r2SCAN+rVV10 predicts that OH/WC(0001) (W-terminated, clean) (coverage 1.14 per nm², intact) (remark: at best metastable, as a reacted form is lower in r2SCAN+rVV10) has a shortest bond from adsorbate O to surface W of 2.17 Å and a largest O-H bond length change upon adsorption of -0.010 Å.